Q: What does revTPSS give for rhombohedral SrCaNCl (space group R3m) (remark: doubtful)?
A: The harmonic average of the effective mass of holes over crystal directions is 2.624 m_e.

Task: estimate the HSE06 result for the tetragonal La3Co2Si2N3 (1 0 0) surface (space group I4/mmm) (7.5 Å slab).
Answer: calculated energy gap 0.00 eV

Q: What does HSE06+D3(BJ) give for Hf4Se5Te3 (space group Pm)?
A: The calculated energy gap is 0.34 eV.

Task: estimate the MACE-MPA-0 (machine-learned potential) result for YScTaNbO8 (space group P2).
Answer: Voigt–Reuss–Hill shear modulus 49.33 GPa, VRH Young's modulus 132.1 GPa, largest normal-mode wavenumber at the simulation cell's Brillouin-zone center 779.1 cm^-1, Hill-averaged Poisson ratio 0.339, isotropic aggregate V_P 5.878 km/s and transverse wave speed c_T in a polycrystalline solid 2.900 km/s

Task: estimate the PBEsol result for a neutral O interstitial in Y6AsSe5 (space group C2/m) (36-atom cell, from the pure elements).
Answer: defect formation energy -3.95 eV

Task: estimate the r2SCAN result for a tellurium atom occupying an antimony lattice site (Te_Sb) (site 4 of 4) in monoclinic In3Al3As2Sb4 (space group Cm) (12.5% Te-doped).
Answer: calculated widest DOS gap near the Fermi level E_F 0.315 eV and calculated HOMO-LUMO gap 0.000 eV

Q: What does optB88-vdW give for a hafnium atom occupying a titanium lattice site (Hf_Ti) in tetragonal TiRhCu2 (space group I4/mmm) (1 in every 9 substituted)?
A: The density of states within about 0.4 eV of the Fermi energy is 0.411 states/eV per atom.

Task: estimate the LDA result for the orthorhombic Hf2TiNi2 (0 0 1) surface (space group Immm) (4.2 Å slab) (remark: doubtful: it includes the strain energy of another functional's geometry).
Answer: surface formation energy 2.46 J/m²

Q: What does r2SCAN+D3(BJ) give for monoclinic NaLiH6Si4O12 (space group Cc) (remark: doubtful: it includes the strain energy of another functional's geometry)?
A: The mixing enthalpy with respect to Fdd2 NaH3Si2O6 and Fdd2 LiH3Si2O6 is 0.384 meV/atom.

Task: estimate the HSE06 result for KCaBrI2 (space group P21/m).
Answer: heat of formation -1.91 eV per atom

Q: What does HSE06 give for the orthorhombic Hf2Nb2CN2 (1 0 0) surface (space group Imm2) (8.8 Å slab)?
A: The WF is 3.07 eV.

Task: estimate the MACE-MPA-0 (machine-learned potential) result for La2NiPtO6 (space group P21/c).
Answer: compression modulus 142 GPa

Task: estimate the r2SCAN+SOC result for orthorhombic Sr3Pd4Sb4 (space group Pmmm).
Answer: density of states within about 0.4 eV of the Fermi energy 0.306 states/eV per atom

Q: What does HSE12 give for a neutral Pt vacancy in Pt2NiGa (space group P4/mmm) (32-atom cell)?
A: The density of states within about 0.4 eV of the Fermi energy is 0.408 states/eV per atom.

Task: estimate the PET-OMat-S (machine-learned potential) result for a nickel atom occupying a cadmium lattice site (Ni_Cd) in chalcopyrite CdSiP2 (1 in every 10 substituted).
Answer: energy of substitution 0.47 eV

Task: estimate the PBEsol result for a neutral Gd-on-Sr antisite in Sr2GdRuO6 (space group P21/c) (40-atom cell, from the pure elements) (remark: not the ground state).
Answer: defect formation energy -1.58 eV

Q: What does r2SCAN give for a neutral Nb vacancy (site 1 of 5) in Nb14WZn (space group P4/mmm) (32-atom cell, from the pure elements)?
A: The defect formation energy is 2.60 eV.

Q: What does PBEsol give for the tetragonal Mo2Pd3 (0 0 1) surface (space group I4/mmm) (9.9 Å slab)?
A: The calculated energy gap is 0.00 eV.

Q: What does HISS give for the (10-10) surface of NiPbF6 (space group R-3) (4.5 Å film)?
A: The net magnetic moment μ is 0.25 μB per atom.

Task: estimate the r2SCAN result for an arsenic atom occupying a tin lattice site (As_Sn) in hexagonal Pt2Zn3Sn2 (space group P6_3/mmc) (1 in every 12 substituted).
Answer: density of states within about 0.4 eV of the Fermi energy 0.259 states/eV per atom

Q: What does HISS give for the (100) surface of SrCuPtGe2 (space group I-4m2) (12.9 Å film)?
A: The density of states within about 0.2 eV of the Fermi energy is 0.322 states/eV per atom.

Task: estimate the HSE06 result for rhombohedral Zn4In4PO9 (space group R3m) (pair arrangement: intermediate) (remark: doubtful: it includes the strain energy of another functional's geometry).
Answer: pair interaction energy E_int (negative values indicate attraction) 2.180 eV

Q: What does r2SCAN give for a sheet of TiMoSeTe3 (space group C2/m) (1 layer) (remark: doubtful: it includes the strain energy of another functional's geometry)?
A: The heat of formation is -0.55 eV per atom.

Task: estimate the PBEsol result for an antimony atom occupying a palladium lattice site (Sb_Pd) in delafossite PdCoO2 (space group R-3m) (1 in every 7 substituted).
Answer: density of states within about 0.4 eV of the Fermi energy 0.338 states/eV per atom